Calculated properties

According to ωB97M-V//ωB97X-D3(BJ), gaseous C4F6 (SMILES FC1(F)[C]C(F)(F)C1(F)F) (remark: not checked against measurements) has an adiabatic ionisation potential (AIP) for forming the rearranged cation of 6.85 eV.

According to ωB97M-V//ωB97X-D3(BJ), gaseous MoMeF4 (name: tetrafluoro(methyl)molybdenum) (remark: not checked against measurements; a ground state's spin is unsure) has an adiabatic ionisation potential (AIP) of 9.40 eV.

According to r2SCAN-D4//ωB97X-D3(BJ), gaseous C5F12 (name: perfluoropentane) has an adiabatic ionisation potential (AIP) of 11.04 eV.

At the ωB97M-V//ωB97X-D3(BJ) level, gaseous Ge(GeH3)Cl3 (name: trichloro(germyl)germane) (remark: not checked against measurements) shows an adiabatic ionisation potential (AIP) of 9.81 eV, a vertical electron affinity (VEA) of 0.15 eV, an adiabatic EA of 1.47 eV and a vertical detachment energy (VDE) of the anion of 3.30 eV.

According to CCSD(T)//ωB97X-D3(BJ), gaseous RhS2 (name: rhodium disulfide) (remark: not checked against measurements; a ground state's spin is unsure; a species has a lower, rearranged form) has an adiabatic ionisation potential (AIP) for forming the rearranged cation of 7.33 eV and a vertical electron affinity (VEA) of 2.71 eV.

At the PBE0-D3(BJ)//ωB97X-D3(BJ) level, gaseous GeFCl3 (name: trichlorofluorogermane) (remark: not checked against measurements) shows an adiabatic ionisation potential (AIP) of 11.48 eV, a vertical electron affinity (VEA) of 0.60 eV, an adiabatic EA of 1.96 eV and a vertical detachment energy (VDE) of the anion of 3.61 eV.

At the PBE0-D3(BJ)//ωB97X-D3(BJ) level, gaseous ZrBr3 (name: zirconium tribromide) (remark: not checked against measurements) shows an adiabatic ionisation potential (AIP) of 7.62 eV and a vertical electron affinity (VEA) of 1.27 eV.

At the ωB97M-V//ωB97X-D3(BJ) level, gaseous OsS (name: osmium monosulfide) (remark: not checked against measurements; a ground state's spin is unsure) shows an adiabatic ionisation potential (AIP) of 8.50 eV.

At the B2GP-PLYP-D3(BJ)//ωB97X-D3(BJ) level, gaseous SeCl(OiPr) (name: chloro(isopropoxo)selenium) (remark: not checked against measurements; the ion is at best metastable) shows an adiabatic ionisation potential (AIP) of 8.35 eV.

According to ωB97M-V//ωB97X-D3(BJ), gaseous CH3NCCH3 (remark: not checked against measurements) has an adiabatic ionisation potential (AIP) of 5.55 eV.

At the B2GP-PLYP-D3(BJ)//ωB97X-D3(BJ) level, gaseous InCl2(OtBu) (name: (tert-butoxo)dichloroindium) (remark: not checked against measurements; the ion is at best metastable) shows an adiabatic ionisation potential (AIP) of 9.29 eV.

According to CCSD(T)//ωB97X-D3(BJ), gaseous CHBr3 (name: tribromomethane) (remark: not checked against measurements) has an adiabatic ionisation potential (AIP) for forming the rearranged cation of 10.19 eV, an adiabatic EA of 1.06 eV and a vertical detachment energy (VDE) of the anion of 2.69 eV.